First-principles data

GeO₈SiTi₂ [I4̄m2, tetragonal] by PBEsol => c13 172.2 GPa, c33 408.4 GPa, c44 93.54 GPa, Poisson's ratio (Voigt–Reuss–Hill average) 0.325, longitudinal acoustic velocity (polycrystalline average) 8.836 km/s, polycrystalline transverse sound velocity 4.496 km/s
Ga₆MgSc [P4/mmm, tetragonal] by MACE-MPA-0 (machine-learned potential) => c44 19.76 GPa, Poisson's ratio (Voigt–Reuss–Hill average) 0.353, longitudinal acoustic velocity (polycrystalline average) 4.037 km/s, polycrystalline transverse sound velocity 1.922 km/s, Θ_D (elastic) 245.1 K
P₂S₄TiZr₃ [Pm, monoclinic] by r2SCAN+D3(BJ) (remark: without LO-TO splitting) => highest phonon wavenumber at q = 0 (without LO–TO splitting) 399 cm⁻¹
Ta3AlC2 [P63/mmc], +1.5% uniaxial strain along [0001] by PBEsol => density of states within about 0.4 eV of the Fermi energy 0.184 states/eV per atom, strain energy 2.959 meV atom⁻¹, axial stress under uniaxial loading (tensile positive) 4.893 GPa
C₅Nb₂Si₂Ti [P3m1, trigonal] by HSEsol => V/N 12.1 Å^3/atom
Rh₂Ru [Immm, orthorhombic] by PBEsol => V/N 13.4 Å^3/atom
Zn2Cd4SeTe5 [P3m1], -3% biaxial strain in the (0001) plane by CHGNet 0.3.0 (machine-learned potential) (remark: without LO-TO splitting) => highest phonon wavenumber at q = 0 (without LO–TO splitting) 163 cm⁻¹
BCCo₄Sc₂Si₂ [Amm2, orthorhombic] by r²SCAN => lowest optical phonon frequency at Γ (imaginary shown as negative) 140.3 cm⁻¹
Al₃GaS₄Te₂ [Cm, monoclinic] by PBEsol => formation energy per atom -0.70 eV per atom
HfSH2 [R3m] by RPA@r2SCAN => formation energy per atom -0.98 eV per atom
Cd3PBrI2 [Pm] by r²SCAN (remark: without LO-TO splitting) => highest phonon wavenumber at q = 0 (without LO–TO splitting) 344 cm⁻¹
Cl₃F [Cmc2₁, orthorhombic], pressurized to 8 GPa by r²SCAN => calculated E_gap 2.41 eV